CH3I on the γ-TiAl(110) surface terminated by Al by r2SCAN+rVV10//rev-vdW-DF2 (remark: the same calculation in rev-vdW-DF2 missed its lab check; the slab's lower magnetic state isn't used) => ΔE_ads (negative for stable adsorption) -0.44 eV, formation energy relative to CH4(g), HI(g) and H2(g) 0.29 eV
dicobalt hexacarbonyl tert-butylacetylene adsorbed on amorphous SiO2 with 4.1 OH per nm², undissociated, 0.69 molecules/nm² by HSE06-D3//r2SCAN+rVV10 (remark: the same calculation in r2SCAN+rVV10 missed its lab check; one small patch, and a learned potential made the glass; the surface is metastable, as it has a lower form) => binding energy to the surface (negative if bound) -1.11 eV